First-principles data

[PBEsol] InS, atomically thin sheet: ionization potential = 6.40 eV